DFT results

Ti$_{5}$Ir in No. 12
functional: r2SCAN
volume: 16.2 Å³ per atom

CaPdO3 in P63/mmc
functional: r2SCAN-L
volume: 12.7 Å³ per atom

In$_{2}$Al$_{5}$GaTe$_{4}$S$_{4}$ in No. 8, +1.2% biaxial strain in the (100) plane
functional: PET-OMAD-S+D3(BJ) (machine-learned potential)
volume: 25.1 Å³ per atom

BaCa$_{2}$Sn$_{4}$ in No. 71
functional: r2SCAN
volume: 32.8 Å³ per atom

YVIr$_{2}$Sb$_{2}$ in No. 31
functional: PBEsol
volume: 20.3 Å³ per atom

CaInAlSe$_{4}$ in No. 82, -2% biaxial strain in the (100) plane
functional: OFR2
volume: 27.0 Å³ per atom

stannite-type SnHgCu₂Te₄, -1.2% uniaxial strain along [001]
functional: r2SCAN
volume: 30.2 Å³ per atom

PbIn2SnO6 in R-3
functional: r2SCAN
volume: 15.9 Å³ per atom